Simulation summary

crystal; space group; case; theory; result
TiSi2; Fddd, #70; C atoms dispersed at random in the lattice interstices, 2.9 per 100 lattice sites; DFT (PBEsol); "d_min(C–C) 3.18 Å; closest C···Ti contact 2.36 Å; closest C···Si contact 1.87 Å; d_min(Ti–Ti) 3.03 Å; closest Ti···Si contact 2.41 Å; d_min(Si–Si) 2.38 Å"
TaN; P-6m2; randomly placed C atoms on N sites, 11.8 per 100 lattice sites, or 24% of the N sites; DFT (PBEsol); "d_min(C–C) 2.86 Å; closest C···N contact 2.84 Å; closest C···Ta contact 2.20 Å; d_min(N–N) 2.84 Å; closest N···Ta contact 2.20 Å; d_min(Ta–Ta) 2.83 Å"